Simulation summary

PBEsol gives Re diffusion along the coincidence interface of Mo(001) with TiN(001) (matched at 8:9 surface cells, rotated by 45°, TiN strained by -0.7% and -0.7%) (remark: the same calculation in r2SCAN missed its lab check; an idealized interface) a ΔE_sub of Re relative to the most stable Re state there of 0.00 eV, an excess energy of the Re_Mo–V_Mo defect complex over the most favorable Re state there of 0.90 eV and a ΔE_int for Re (interstitial or interstitialcy, relative to the most stable Re state there) of 1.80 eV.